{"compound": "nickel subselenide", "space_group": "Cmcm", "system": "same cell size and shape as Ni3Te2", "method": "DFT (PBEsol)", "density of states within about 0.2 eV of the Fermi level [states/eV per atom]": 1.057}
{"compound": "Lu2ZnNi2", "space_group": "Immm", "system": "-4.5% uniaxial strain along [100]", "method": "DFT (r2SCAN)", "density of states within about 0.2 eV of the Fermi level [states/eV per atom]": 0.675, "energy relative to the unstrained cell [meV/atom]": 12.23, "uniaxial stress, positive in tension [GPa]": -4.452}